Computed values

According to r2SCAN, GeRuSe [Pmn21, No. 31] has a hole mass (along c) of 1.1 m_e, a hole mass (along b) of 1.1 m_e and a hole mass (along a) of 1.6 m_e.
According to r2SCAN+U, CsCr(AsO4)2 [C2/m] has a hole mass (along b) of 1.5 m_e, a hole mass (at 3° from a) of 12 m_e and a hole mass (at 3° from the normal to the ab plane) of 39 m_e.
According to r2SCAN+U+rVV10, C2H14Mn2N2O10P2 [P1, No. 1] has a hole mass (at 3° from a) of 17 m_e.
According to r2SCAN+U, MnPtO4 [I41md, No. 109] has a hole mass (in the ab plane) of 2.5 m_e and a hole mass (along c) of 2.8 m_e.
At the r2SCAN level, Ba5Y8Zn4O21 [I4/m, No. 87] shows a hole mass (in the ab plane) of 6.2 m_e and a hole mass (along c) of 0.65 m_e.
At the r2SCAN level, NaCoTiSe3 [P21/m] shows a hole mass (at 6° from [101]) of 0.84 m_e, a hole mass (along b) of 3.4 m_e and a hole mass (at 5° from [10−1]) of 11 m_e.
According to r2SCAN, BaGaThN3 [P21/m] has a hole mass (along b) of 0.66 m_e, a hole mass (at 4° from c) of 0.96 m_e and a hole mass (at 4° from the normal to the bc plane) of 6.1 m_e.
At the r2SCAN+rVV10 level, ReSbO2F8 [P21/c, No. 14] shows a hole mass (along b) of 5.6 m_e and a hole mass (at 4° from a) of 19 m_e.
At the r2SCAN+U level, Na2CuNiF7 [Imma, No. 74] shows a hole mass (along a) of 0.93 m_e, a hole mass (along b) of 2.7 m_e and a hole mass (along c) of 4.2 m_e.
According to r2SCAN+rVV10, Cs2ZnTeS [P21/m, No. 11] has a hole mass (along b) of 0.34 m_e and a hole mass (along c) of 3.6 m_e.
According to r2SCAN+rVV10, Mg(OH)Cl [P63mc, No. 186] has a hole mass (in the ab plane) of 1.4 m_e and a hole mass (along c) of 19 m_e.
According to r2SCAN+rVV10, Rb2Cd2Te2S [C2/m] has a hole mass (along b) of 0.33 m_e, a hole mass (at 9° from the normal to the ab plane) of 2.9 m_e and a hole mass (at 9° from a) of 4.5 m_e.
At the r2SCAN level, SrPuF5 [C2/c, No. 15] shows a hole mass (along a) of 13 m_e.
At the r2SCAN+U level, PbFe2O(BO3)2 [R32, No. 155] shows a hole mass (in the ab plane) of 4.1 m_e and a hole mass (along c) of 12 m_e.
At the r2SCAN level, aramayoite (Ag3BiSb2S6) shows a hole mass (at 14° from [101]) of 0.46 m_e, a hole mass (at 21° from b) of 0.68 m_e and a hole mass (at 15° from [1−1−1]) of 1.2 m_e.
According to r2SCAN, KH3As4O12 [P1, No. 1] has a hole mass (at 3° from a) of 8.1 m_e and a hole mass (at 10° from the normal to the ac plane) of 40 m_e.
At the r2SCAN+U level, SrCa3Mn2O8 [P4mm, No. 99] shows a hole mass (in the ab plane) of 2.9 m_e and a hole mass (along c) of 1.0 m_e.
At the r2SCAN level, Ca3GeSi2O9 [P-1, No. 2] shows a hole mass (at 8° from the normal to the ab plane) of 4.9 m_e, a hole mass (at 3° from b) of 11 m_e and a hole mass (at 8° from a) of 12 m_e.
At the r2SCAN level, Cu5O4(PO4)2 [P-1, No. 2] shows a hole mass (at 43° from a) of 1.2 m_e, a hole mass (at 38° from the normal to the ab plane) of 27 m_e and a hole mass (at 15° from b) of 46 m_e.
According to r2SCAN+U+rVV10, Fe7Sb10O18Cl8 [P-1, No. 2] has a hole mass (at 17° from the normal to the ac plane) of 35 m_e.
According to r2SCAN+rVV10, Tl3I2Br [Immm, No. 71] has a hole mass (along b) of 0.35 m_e, a hole mass (along c) of 0.45 m_e and a hole mass (along a) of 0.46 m_e.
According to r2SCAN+rVV10, Cs2CuBr3 [C2/c, No. 15] has a hole mass (at 2° from [101]) of 4.7 m_e, a hole mass (along b) of 12 m_e and a hole mass (at 8° from [10−1]) of 47 m_e.
At the r2SCAN+rVV10 level, K2CoTiS4 [Fddd, No. 70] shows a hole mass (along a) of 1.9 m_e, a hole mass (along b) of 8.8 m_e and a hole mass (along c) of 16 m_e.
At the r2SCAN+rVV10 level, C7H5Cl2FN2O3 [P-1, No. 2] shows a hole mass (at 10° from a) of 4.3 m_e, a hole mass (at 18° from [01−1]) of 16 m_e and a hole mass (at 14° from [011]) of 41 m_e.
At the r2SCAN level, CaFe2O4-type BaLa2O4 shows a hole mass (along b) of 2.2 m_e, a hole mass (along c) of 6.2 m_e and a hole mass (along a) of 9.3 m_e.
According to r2SCAN+rVV10, InRhCl6 [C2, No. 5] has a hole mass (at 7° from the normal to the bc plane) of 1.6 m_e, a hole mass (at 7° from c) of 2.2 m_e and a hole mass (along b) of 13 m_e.
At the r2SCAN level, Y3TaO7 [P-1, No. 2] shows a hole mass (at 19° from b) of 1.8 m_e, a hole mass (at 13° from c) of 6.0 m_e and a hole mass (at 19° from the normal to the bc plane) of 11 m_e.
At the r2SCAN+rVV10 level, CuNpCl5 [C2/c] shows a hole mass (at 19° from a) of 5.1 m_e, a hole mass (along b) of 7.2 m_e and a hole mass (at 19° from the normal to the ab plane) of 14 m_e.
According to r2SCAN+U+rVV10, CdCoCl4 [C2/m] has a hole mass (along b) of 0.91 m_e, a hole mass (at 10° from [10−1]) of 12 m_e and a hole mass (at 30° from the normal to the ab plane) of 19 m_e.
At the r2SCAN level, Dy3CoGaS7 [P63] shows a hole mass (in the ab plane) of 10 m_e and a hole mass (along c) of 2.4 m_e.
According to r2SCAN+rVV10, Na3Sc2UTe6 [C2/m, No. 12] has a hole mass (along b) of 12 m_e and a hole mass (along a) of 14 m_e.
According to r2SCAN+rVV10, TlPbPmBr6 [P-31c, No. 163] has a hole mass (in the ab plane) of 0.90 m_e and a hole mass (along c) of 1.4 m_e.